Crystal, Case, Functional, Remark, "Ideal coercive field from the steepest point of the switching energy profile, forward [MV/cm]", Intrinsic E_c from the steepest slope of the path (backward) [MV/cm]
"Mg and V co-doped wurtzite AlN (16.7% and 8.33% of cation sites, respectively)", "fully relaxed, one Al36Mg8V4N48 SQS, uniform switching through the layered hexagonal (P6_3/mmc) structure", r²SCAN, the same calculation in r2SCAN+rVV10 missed its lab check; real films switch at far lower fields, 24.1, 23.1
"polar orthorhombic (Pca21) HfO2 with Ce on 12.5% of the cation sites, with the dopants clustered on neighbouring sites", "stress-free, Hf28Ce4O64 cell, uniform polarization reversal through the tetragonal structure", r2SCAN+rVV10, this method missed its lab check; real films switch at far lower fields, 14.6, 14.5
yttrium-doped wurtzite Al0.83Sc0.17N (2.08% of cation sites), "fully relaxed, one Al39Sc8YN48 SQS, uniform switching through the layered hexagonal (P6_3/mmc) structure", LDA, the same calculation in r2SCAN+rVV10 missed its lab check; real films switch at far lower fields, 16.8, 17.1
polar orthorhombic (Pca21) HfO2 with Sr on 3.12% of the cation sites and compensating vacancies on 1.56% of the O sites, "(001) film at 0% biaxial strain, one quasi-random Hf31SrO63 cell, uniform polarization reversal with oxygen crossing the cation planes, through Pbcm", LDA, the same calculation in r2SCAN+rVV10 missed its lab check; real films switch at far lower fields, 20.5, 19.6
Pca21-phase ZrO2 with silicon on 3.12% of its cation sites and charge-uncompensated vacancies on 1.56% of its O sites, "stress-free, single Zr31SiO63 special quasirandom structure, collective polarization reversal through the Pbcm intermediate with oxygen crossing the cation planes", r²SCAN, the same calculation in r2SCAN+rVV10 missed its lab check; real films switch at far lower fields, 16.7, 16.5
"ZrO2 (polar orthorhombic, No. 29) doped with Ga and Nb on 3.12% and 3.12% of the cation sites respectively", "0 GPa, one Zr30GaNbO64 quasirandom supercell, spatially uniform +P to −P switching, tetragonal pathway", r2SCAN+rVV10, this method missed its lab check; real films switch at far lower fields, 7.3, 8.0
boron-doped wurtzite AlN (8.33% of cation sites), "(0001) layer under equibiaxial strain of +2%, one Al44B4N48 special quasi-random cell, domain-wall-free polarity inversion through the h-BN-like layered structure", r²SCAN, the same calculation in r2SCAN+rVV10 missed its lab check; real films switch at far lower fields, 29.1, 29.2
polar orthorhombic (Pca21) HfO2 with Mo on 12.5% of the cation sites and compensating vacancies on 6.25% of the cation sites, "stress-free, one quasi-random Hf26Mo4O64 cell, uniform polarization reversal with oxygen crossing the cation planes, through Pbcm", PBEsol, the same calculation in r2SCAN+rVV10 missed its lab check; real films switch at far lower fields, 23.7, 22.1
Pca21-phase ZrO2 with tin on 3.12% of its cation sites and charge-uncompensated vacancies on 1.56% of its O sites, "at zero stress, one Zr31SnO63 SQS realization, spatially uniform switching, roles of polar and spacer layers exchanged", r²SCAN, the same calculation in r2SCAN+rVV10 missed its lab check; real films switch at far lower fields, 9.1, 7.4
indium-doped wurtzite Al0.83Sc0.17N (12.5% of cation sites), "fully relaxed, one Al34Sc8In6N48 SQS, uniform switching through the layered hexagonal (P6_3/mmc) structure", LDA, the same calculation in r2SCAN+rVV10 missed its lab check; real films switch at far lower fields, 20.0, 20.6
"Ca and Hf co-doped wurtzite AlN (25% and 25% of cation sites, respectively)", "fully relaxed, one Al24Ca12Hf12N48 SQS, uniform switching through the layered hexagonal (P6_3/mmc) structure", PBEsol, the same calculation in r2SCAN+rVV10 missed its lab check; real films switch at far lower fields, 9.4, 9.0
polar orthorhombic (Pca21) Hf0.5Zr0.5O2 with Y on 6.25% of the cation sites and compensating vacancies on 1.56% of the O sites, "(001) film with ε_xx = ε_yy = +2% in the film plane, one Hf15Zr15Y2O63 SQS supercell, homogeneous reversal, former spacer layers carrying the polarization afterwards and former polar layers acting as spacers", r²SCAN, the same calculation in r2SCAN+rVV10 missed its lab check; probably an upper bound; real films switch at far lower fields, 24.9, 22.2
"polar orthorhombic (Pca21) Hf0.5Zr0.5O2 with La on 3.12% of the cation sites, Ga on 3.12% of the cation sites and compensating vacancies on 1.56% of the O sites", "stress-free, one quasi-random Hf15Zr15LaGaO63 cell, uniform polarization reversal with the polar and spacer layers swapping roles", r2SCAN+rVV10, this method missed its lab check; another path to the same state is lower; real films switch at far lower fields, 12.2, 13.2
"Mg and Ta co-doped wurtzite AlN (25% and 12.5% of cation sites, respectively)", "(0001) layer under equibiaxial strain of +1%, one Al30Mg12Ta6N48 special quasi-random cell, domain-wall-free polarity inversion through the h-BN-like layered structure", PBEsol, the same calculation in r2SCAN+rVV10 missed its lab check; real films switch at far lower fields, 13.9, 12.8
"polar orthorhombic (Pca21) ZrO2 with Y on 12.5% of the cation sites and compensating vacancies on 3.12% of the O sites, with the dopants filling adjacent cation planes in turn, normal to the polar phase's a axis", "stress-free, Zr28Y4O62 cell, uniform polarization reversal through the tetragonal structure", r2SCAN+rVV10, this method missed its lab check; the polar phase is strongly distorted; includes an atom's hop to another site; real films switch at far lower fields, 7.1, 6.8
"Y,Ti-codoped polar orthorhombic (Pca2_1) ZrO2 with Y on 6.25% and Ti on 3.12% of the cation sites and compensating vacancies on 1.56% of the O sites", "0 GPa, one Zr29Y2TiO63 quasirandom supercell, spatially uniform +P to −P switching, tetragonal pathway", r2SCAN+rVV10, this method missed its lab check; real films switch at far lower fields, 6.8, 6.6
wurtzite ZnO with Mg on 33.3% of the cation sites, "(0001) film at -1% biaxial strain, one quasi-random Zn32Mg16O48 cell, uniform polarization reversal through the layered hexagonal structure", r2SCAN+rVV10, this method missed its lab check; real films switch at far lower fields, 29.0, 29.1
polar orthorhombic (Pca21) Hf0.5Zr0.5O2 with Pb on 3.12% of the cation sites and compensating vacancies on 1.56% of the O sites, "at zero stress, one Zr16Hf15PbO63 SQS realization, spatially uniform switching, roles of polar and spacer layers exchanged", r2SCAN+rVV10, this method missed its lab check; another path to the same state is lower; real films switch at far lower fields, 15.7, 13.4
polar orthorhombic (Pca21) HfO2 with Co on 6.25% of the cation sites and compensating vacancies on 3.12% of the O sites, "stress-free, single Hf30Co2O62 special quasirandom structure, collective polarization reversal through the Pbcm intermediate with oxygen crossing the cation planes", PBEsol, the same calculation in r2SCAN+rVV10 missed its lab check; real films switch at far lower fields, 16.8, 16.9
polar orthorhombic (Pca21) Hf0.5Zr0.5O2 with Sc on 6.25% of the cation sites and compensating vacancies on 1.56% of the O sites, "ε = -2% (biaxial), (001) film, Hf15Zr15Sc2O63 SQS supercell, uniform P reversal, oxygen moving across the cation planes via a Pbcm structure", r²SCAN, the same calculation in r2SCAN+rVV10 missed its lab check; real films switch at far lower fields, 18.9, 19.6
"La,Al-codoped polar orthorhombic (Pca2_1) Hf0.5Zr0.5O2 with La on 3.12% and Al on 3.12% of the cation sites and compensating vacancies on 1.56% of the O sites", "at zero stress, one Hf15Zr15LaAlO63 SQS realization, spatially uniform switching, roles of polar and spacer layers exchanged", r²SCAN, the same calculation in r2SCAN+rVV10 missed its lab check; another path to the same state is lower; real films switch at far lower fields, 10.0, 9.8
wurtzite Al0.75Sc0.25N with Ga on 16.7% of the cation sites, "stress-free, one quasi-random Al28Sc12Ga8N48 cell, uniform polarization reversal through the layered hexagonal structure", PBEsol, the same calculation in r2SCAN+rVV10 missed its lab check; real films switch at far lower fields, 17.2, 16.9
"HfO2 (polar orthorhombic, No. 29) doped with La and W on 6.25% and 3.12% of the cation sites respectively", "0 GPa, one Hf29La2WO64 quasirandom supercell, spatially uniform +P to −P switching, tetragonal pathway", r2SCAN+rVV10, this method missed its lab check; real films switch at far lower fields, 11.6, 13.8
"Zn and Si co-doped wurtzite GaN (25% and 25% of cation sites, respectively)", "fully relaxed, one Ga24Zn12Si12N48 SQS, uniform switching through the layered hexagonal (P6_3/mmc) structure", PBEsol, the same calculation in r2SCAN+rVV10 missed its lab check; real films switch at far lower fields, 44.3, 42.5
"Ta,N-codoped polar orthorhombic HfO2 (Pca2₁) with Ta on 3.12% of cation sites and N on 1.56% of anion sites", "stress-free, single Hf31TaO63N special quasirandom structure, collective polarization reversal through the Pbcm intermediate with oxygen crossing the cation planes", PBEsol, the same calculation in r2SCAN+rVV10 missed its lab check; real films switch at far lower fields, 20.8, 20.7
neodymium-doped wurtzite AlN (16.7% of cation sites), "fully relaxed, one Al40Nd8N48 SQS, uniform switching through the layered hexagonal (P6_3/mmc) structure", r2SCAN+rVV10, this method missed its lab check; real films switch at far lower fields, 36.9, 33.2
Pca21-phase ZrO2 with tin on 3.12% of its cation sites and charge-uncompensated vacancies on 3.12% of its O sites, "at zero stress, one Zr31SnO62 SQS realization, spatially uniform switching, roles of polar and spacer layers exchanged", LDA, the same calculation in r2SCAN+rVV10 missed its lab check; real films switch at far lower fields, 8.0, 8.1
"Mg and Hf co-doped wurtzite GaN (8.33% and 8.33% of cation sites, respectively)", "fully relaxed, one Ga40Mg4Hf4N48 SQS, uniform switching through the layered hexagonal (P6_3/mmc) structure", r²SCAN, the same calculation in r2SCAN+rVV10 missed its lab check; real films switch at far lower fields, 31.6, 29.9
polar orthorhombic (Pca21) ZrO2, "(001) film at 0% biaxial strain, uniform polarization reversal with the polar and spacer layers swapping roles", r2SCAN+rVV10, this method missed its lab check; real films switch at far lower fields, 10.9, 10.8
polar orthorhombic (Pca21) ZrO2 with Yb on 6.25% of the cation sites and compensating vacancies on 1.56% of the O sites, "stress-free, one quasi-random Zr30Yb2O63 cell, uniform polarization reversal with the polar and spacer layers swapping roles", r2SCAN+rVV10, this method missed its lab check; real films switch at far lower fields, 7.4, 6.3
scandium-doped wurtzite AlN (4.17% of cation sites), "fully relaxed, one Al46Sc2N48 SQS, uniform switching through the layered hexagonal (P6_3/mmc) structure", LDA, the same calculation in r2SCAN+rVV10 missed its lab check; real films switch at far lower fields, 25.3, 25.4
Pca2₁ HfO2 with an uncompensated oxygen-vacancy concentration of 1.56% of the O sublattice, "(001) film at +2% biaxial strain, Hf32O63 cell, uniform polarization reversal with the polar and spacer layers swapping roles", PBEsol, the same calculation in r2SCAN+rVV10 missed its lab check; real films switch at far lower fields, 37.6, 30.0